Q: What does DFT-PBEsol give for the band of the Si-O stretch of O bonded to Hf and Si (one mode per cell) at the reacting site before the step O-H* + O-HfCl3* → (O)2HfCl2* + HCl (earlier: HfCl4 binds at O-H and loses Cl as HCl) on amorphous SiO2 with 4.1 OH/nm² (in-plane cell area of 1.5 nm²) (remark: one small patch, and a learned potential made the glass)?
A: The average bond length for the stretching mode is 1.599 Å.

Q: What does DFT-PBEsol give for the band of the Hf-N stretch of N bonded to two C and Hf (mixed with the rock of CH3 bonded to N; one mode per cell) at the reacting site before the step N-Hf(NH2)(NMe2)2* + NH3 → N-Hf(NH2)2(NMe2)* + HNMe2 (earlier: Hf(NMe2)4 binds at N-H and loses NMe2 as HNMe2, then NH3 replaces the grafted group's NMe2 with NH2, releasing HNMe2) on β-Si3N4(0001) with surface densities of 6.0 nm⁻² for NH2 and 6.0 nm⁻² for NH (in-plane cell area of 1.5 nm²)?
A: The average bond length for the stretching mode is 2.057 Å.

Task: estimate the DFT-PBEsol result for the band of the Si-H stretch of SiH bonded to two Cl and Si (one mode per cell) at the reacting site after the step SiHCl3(g) → SiHCl2* + Cl* (at two neighbouring top atoms (bare Si and bare Si)) on Si(111) with adsorbed H covering the rest of the surface (in-plane cell area of 1.2 nm²) (remark: the product may have lower forms).
Answer: average bond length for the stretching mode 1.495 Å